DFT results

When the B interstitial at the (011) twin boundary of C54-type TiSi2 (solute coverage of one atom per 1.13 nm², a < b < c setting) is calculated with DFT (r2SCAN) (remark: not checked against measurements), the lowest segregation energy relative to an interstitial site in bulk TiSi2 (negative = favored) is -0.09 eV.

When interstitial C at the coincidence interface of C54 TiSi2(001) with Ti-terminated TiN(111) (one solute atom per 1.38 nm², matched at 7:19 surface cells, rotated by 4.2°, TiN strained by -3.1% and -3.6%, with a the shortest axis and c the longest) is calculated with DFT (r2SCAN) (remark: not checked against measurements; an idealized interface, with no sites tried inside the TiN; may not be fully relaxed; the host has moments that may be an artifact; the interface was relaxed in a higher electronic state), the lowest segregation energy relative to an interstitial site in bulk TiSi2 (negative = favored) is -2.46 eV.

We ran RPBE on interstitial N at the coincidence interface of C54 TiSi2(001) with Ta-terminated WC-type TaN(0001) (one solute atom per 1.38 nm², matched at 7:19 surface cells, rotated by 4.2°, TaN strained by -1.2% and -1.8%, with a the shortest axis and c the longest) (remark: not checked against measurements; an idealized interface, with no sites tried inside the TaN) and found that its lowest segregation energy relative to an interstitial site in bulk TiSi2 (negative = favored) is -2.16 eV.